DFT results

Fe₄Co [I4/mmm, No. 139], (110)-oriented surface by DFT (r2SCAN) => WF 4.91 eV
CrB (chromium monoboride) [Cmcm, No. 63], (010)-oriented surface by DFT (r2SCAN) => WF 4.34 eV; vs expt.: CrB (Cmcm): work function 3.03 eV (298 K)
TiTa₃Si₂ [Cmmm, No. 65], (100)-oriented surface by DFT (PBEsol) => WF 4.59 eV
CoMnTe₂ [P-3m1, No. 164], (02-21)-oriented surface by DFT (r2SCAN) => WF 4.75 eV
CoGa₂Al [Cmcm, No. 63], (110)-oriented surface by DFT (r2SCAN) => WF 4.36 eV
RhAuAl₂ [Cmme, No. 67], (100)-oriented surface by DFT (r2SCAN) => WF 4.75 eV
Tl2Zr4Te5 [R3m], (0001) surface by r2SCAN+rVV10 => WF 2.87 eV
LaCrSi₂ [Cmcm, No. 63], (061)-oriented surface by DFT (r2SCAN) => WF 3.68 eV
SrTaO₃ [Pnma, No. 62], (100)-oriented surface by DFT (r2SCAN) => WF 3.20 eV
Sr₂Th₃Si₃C [P6₃/mcm, No. 193], (11-20)-oriented surface by DFT (r2SCAN) => WF 3.38 eV
W₄CoB₄ [C2/m, No. 12], (31-1)-oriented surface, no spin by DFT (r2SCAN) => WF 4.85 eV
La₂NSe [P4/nmm, No. 129], (101)-oriented surface by DFT (r2SCAN) => WF 2.77 eV